Calculated properties

1. alpha-AlF3 in R-3c, (10-10) surface: DFT (r2SCAN) surface energy 1.09 J/m2
2. (010) SiI2Br surface in C2/m, No. 12: r2SCAN+rVV10 surface energy 0.10 J/m2
3. 2H-YCuO2: DFT (r2SCAN) density 5.00 g/cm³, energy above competing phases 20 meV/atom, cohesive energy 6.02 eV/atom
4. α-aluminum(III) oxide in R-3c, No. 167: DFT (r2SCAN) density 3.99 g/cm³, energy above competing phases -313 meV/atom, cohesive energy 6.45 eV/atom [measured: density = 4 g/cm³ (corundum, 298 K), cohesive energy = 731 kcal/mol, or 6.34 eV per atom (corundum)]
5. La3SiSb in Pnma: r2SCAN+rVV10 bulk modulus 54 GPa
6. La2PtZn in P21/m, No. 11: DFT (r2SCAN) density 8.47 g/cm³, energy above competing phases 24 meV/atom, cohesive energy 4.54 eV/atom, states at Fermi level 0.69 per eV per atom
7. Sc7In3N2 in I4/mmm, No. 139: DFT (r2SCAN) magnetic moment 0.00 μB/atom
8. Ba2VO4 in P21/c, No. 14: r2SCANh formation energy -3.03 eV/atom